Calculated properties

InGa$_{6}$As$_{5}$Sb$_{2}$ in Imm2, No. 44, at 3 GPa
functional: PBEsol
volume: 24.0 Å³/atom

ZrTiPd in P4/nmm, No. 129, +1.6% (001) biaxial strain
functional: HSE06
calculated band gap: 0.00 eV